Computed values

Formula & System & Method & Remark & Highest occupied state of the slab's upper half relative to the vacuum level [eV] & CBM of the slab's upper half vs. vacuum [eV] \\
\hline
F-substituted (4.3 N per nm², 3 F per N removed) AlN(10-10) with one F atop each top Al and one H atop each top N & cell area 0.93 nm² & r²SCAN+rVV10 & a rebuilt layer, which a real surface needn't reach & -8.13 & -3.67 \\